| Compound | System | Method | Remark | Initial-state contribution to the chlorine 2p3/2 chemical shift from chlorine bonded to molybdenum in MoO2Cl2 vapour [eV] |
|---|---|---|---|---|
| Si0.5Ge0.5(100)-(2×1), with one Cl on each dimer atom | Cl atom (in Cl2MoO2; bonded to Mo; one of 2 alike) of reacted MoO2Cl2 (turned into Cl3MoO2 (with Cl from the slab, on Si)), coverage 0.82 per nm² | r2SCAN ΔSCF on r2SCAN+rVV10 geometries | not checked against measurements; one random arrangement of the alloy; other products may be lower | -0.42 |